Calculated properties

1. InGaZnO₄ with an amorphous structure, In atom (bonded to 6 O; 3.74 Å from the defect) at interstitial H (charge -1; as H on metal; nearest metals Ga at 1.7 Å, Zn at 1.8 Å, Ga at 2.9 Å, Zn at 2.9 Å and Ga at 3.2 Å): r²SCAN (remark: not checked against measurements; a learned potential made the glass; usually not the lowest form at this charge; without the cell's charged background, about 0.2 eV higher per unit of positive charge; with the core hole its sign may differ) initial-state In 1s binding-energy shift (relative to its element's mean in the defect-free film) 0.04 eV, initial-state In 1s binding-energy shift (relative to the same atom without the defect) 0.03 eV